[PBEsol ΔSCF on r2SCAN+rVV10 geometries] α-cristobalite SiO₂(101) slab with single (Q3) silanols at a coverage of 4.9 nm⁻², C atom (in C2H4O; bonded to H, O and C, and to O of the surface) of reacted MeCHO (turned into C2H5O2 (with OH from the slab, on Si)), coverage 0.61 per nm² (remark: not checked against measurements; other products may be lower): core-level C 1s binding-energy shift (relative to C bonded to H, O and C in gaseous MeCHO) = -0.21 eV